Calculations on breakdown of CH₃C already adsorbed on nickel (111) into CH₃* and adsorbed C with RPBE//rev-vdW-DF2 (remark: not checked against measurements) yield a reaction energy (each species adsorbed separately) of 1.31 eV.

Calculations on the aqueous cleavage of the Si-O bond of SiH(SiH3)2-OH (a cluster model of silicon) by HF with H3O⁺ (reactants plus 3 explicit H2O, preformed etchant complex conc. 1 M, associative mechanism) with ωB97M-V/SMD//B3LYP-D4 (remark: this method missed its lab check) yield a gas-phase electronic part of the Gibbs energy barrier at 25 °C of -24.5 kJ/mol, a continuum solvation part of the Gibbs energy barrier at 25 °C of 13.4 kJ/mol, a zero-point part of the Gibbs energy barrier at 25 °C of 2.4 kJ/mol, a thermal enthalpy part of the Gibbs energy barrier at 25 °C of 1.0 kJ/mol and an entropic (-TΔS) part of the Gibbs energy barrier at 25 °C of 50.7 kJ/mol.

With r2SCAN with a full core hole, we obtain for an O atom (neighbours Zn at 2.12 Å (which has 4 O), In at 2.13 Å (5 O), In at 2.16 Å (5 O), Zn at 2.17 Å (5 O); 2.27 Å from the defect) at an O vacancy (charge +2; the missing O was bonded to 1 In and 3 Zn; nearest metals Zn at 2.0 Å, In at 2.3 Å, Zn at 2.4 Å, Zn at 2.5 Å and In at 3.6 Å) in amorphous In-Ga-Zn oxide (In:Ga:Zn = 5:1:6) (remark: such values missed their lab check; a learned potential made the glass) a shift of the onset of the O K-edge absorption (relative to the same atom without the defect) of -0.10 eV and a shift of the centroid of the O K-edge absorption (relative to the same atom without the defect) of -0.12 eV.

Calculations on the reaction HexSH → C6H13S* + H* (by S-H scission; HexSH = hexanethiol) on amorphous Al₂O₃ with 7.2 OH per 100 Å² of surface (supercell area of 1.11 nm²) with ωB97M-V//r2SCAN+rVV10 (remark: not checked against measurements; one patch of a glass that a learned potential made; the slab has a lower form) yield a reaction energy (from the separated reactants to the adsorbed products) of -0.84 eV.

Calculations on a Si atom (in SiH2; bonded to 2 H, and to 4 Cu of the surface) of reacted SiH4 (split into SiH2 (on Cu) and 2 × H (on Cu)) on bare Cu(100) (coverage 0.99 per nm²) with RPBE ΔSCF on r2SCAN+rVV10 geometries (remark: its lab check passed, but had no case like this; other products may be lower) yield a core-level Si 2p3/2 binding energy (from the Fermi level, calibrated to one measured line) of 100.09 eV.

Calculations on wurtzite-phase AlN in which 12.5% of the cations are replaced by magnesium and 12.5% by zirconium, with the substituents filling neighboring basal cation layers one by one (Al₃₆Mg₆Zr₆N₄₈ supercell, cell relaxed to zero stress, no domain walls) with DFT-PBEsol (remark: not checked against measurements) yield an elastic constant C11 of 311 GPa, an elastic constant C12 of 119 GPa, an elastic constant C13 of 111 GPa, an elastic constant C33 of 291 GPa and an elastic constant C44 of 68 GPa.

Calculations on gaseous RuF5 (name: ruthenium pentafluoride) with ωB97M-V//ωB97X-D3(BJ) yield a Ru 4d share of the orbital emptied by vertical ionization of 51 %, a F 2p share of the orbital emptied by vertical ionization of 47 % and a root-mean-square radius of the orbital emptied by vertical ionization of 1.4 Å.

Calculations on gaseous GaMe2(OPh)⁺ (doublet, cation of: dimethyl(phenoxo)gallium) with ωB97X-D3(BJ) yield a Hirshfeld charge on the Ga atom of 0.66 e, a Hirshfeld charge on each methyl ligand of -0.04 e, a Hirshfeld charge on the phenoxo ligand of 0.44 e, a Hirshfeld spin population on the Ga atom of 0.01, a Hirshfeld spin population on each methyl ligand of 0 and a Hirshfeld spin population on the phenoxo ligand of 0.98.

With ωB97M-V//ωB97X-D3(BJ), we obtain for electron-impact ion-pair formation from gas-phase SiF₂BrI giving SiF₂Br⁺ and I⁻ (remark: not checked against measurements) a thermochemical threshold energy at 0 K of 8.60 eV.

Calculations on the dissociative attachment process e + BH(NH₂)₂ → H + B(NH₂)₂⁻ in the gas phase with r2SCAN-D4//ωB97X-D3(BJ) (remark: not checked against measurements) yield a thermochemical threshold energy at 0 K of 4.46 eV.

With HISS, we obtain for an O vacancy near the interface of amorphous SiO2 on amorphous InGaZnO4 (model 2) (3.2 Å into the amorphous InGaZnO4 from interface 1, at a site bonded to 2 Ga + 1 Zn, Fermi level at the VBM of amorphous InGaZnO4, against O2 molecules) (remark: one site in one model; a nearby site is lower; a lower state of another sort isn't counted; not converged with the cell's size; a lower structure may be missing; not checked against measurements) a formation energy (charge +2) of -1.11 eV.

With CCSD(T)//ωB97X-D3(BJ), we obtain for the gas-phase ion-pair formation e⁻ + AlMe(nBu) → Al(nBu)⁺ + CH3⁻ + e⁻ (remark: not checked against measurements) a thermochemical threshold energy at 0 K of 9.12 eV.

With r2SCAN molecular dynamics, we obtain for one impact of a neutral 15 eV Ar atom on single layer of MoS₂ (perpendicular impact on a slab at 0 K, lateral offsets of 1.44 and 1.89 Å from two uppermost S atoms, depth positive below the highest host atom and negative above) (remark: one trajectory, not a mean) a distance from the projectile to its nearest atom (at 70.3 fs) of 2.41 Å, a distance from the projectile to its nearest atom (at 88.2 fs) of 2.64 Å, a distance from the projectile to its nearest atom (at 101.4 fs) of 2.99 Å, a distance from the projectile to its nearest atom (at 113.9 fs) of 3.50 Å and a distance from the projectile to its nearest atom (at 126.2 fs) of 4.07 Å.

With DFT-HSE06, we obtain for the N–H complex (N_O–Hᵢ) in sinoite (disilicon dinitride oxide) (charge +1, spin 1/2, about Cs symmetry, nucleus: N with 3 Si at 1.70 to 1.74 Å, 2.7 Å from the atom with the most spin, mean of 2 alike) a principal ¹⁴N hyperfine value (smallest in size) of 1.37 MHz, a principal ¹⁴N hyperfine value (middle in size) of 1.46 MHz, a principal ¹⁴N hyperfine value (largest in size) of 21.9 MHz and a core-polarization part of the isotropic ¹⁴N hyperfine coupling of -6.67 MHz.

Calculations on a slab model of the tetragonal HfO₂ (100) surface (P42/nmc, free-standing, 3 cation layers) (indices defined for lattice constants 3.6, 3.6, 5.2 Å, nothing adsorbed) with r2SCAN+rVV10 (remark: not checked against measurements; the film left that phase as it relaxed, and what it became depends on the search) yield a mean bond length in cation layer 1 (counted from the surface, mean of both faces) of 2.070 Å and a mean bond length in cation layer 2 (counted from the surface, mean of both faces) of 2.097 Å.

With transition-state theory on r2SCAN+rVV10, we obtain for the reaction [C6H4N3]* + Ru(EtCp)2 → EtCp* + [C6H4N3]Ru(EtCp) (Ru(EtCp)2 = bis(ethylcyclopentadienyl)ruthenium) at a full inhibitor layer of benzotriazole (bound by benzotriazole + NH2* → C6H4N3* + NH3; 3.4 per nm²), less one molecule per cell, on a-Si₃N₄ with 4.3 NH₂/nm² and 4.3 NH/nm² (1.16 nm² slab cell, gas phase at 10 Pa) (remark: not checked against measurements; from a constrained structure, not a true saddle; its edge-sharing tetrahedra may be unusually reactive; one patch of a glass that a learned potential made; the final products' energy is unknown; the slab has a lower form; with estimated vibrations) a log10 of the net rate per site in s⁻¹, ignoring competing reactions (150 °C) of -53.7, a log10 of the net rate per site in s⁻¹, ignoring competing reactions (250 °C) of -43.7 and a log10 of the net rate per site in s⁻¹, ignoring competing reactions (350 °C) of -36.9.